First-principles data

Q: What does r2SCAN+rVV10 give for a Ga atom (bonded to Cl) of gaseous gallium monochloride (GaCl) (isolated molecule)?
A: The r(Ga-Cl) is 2.20 angstrom.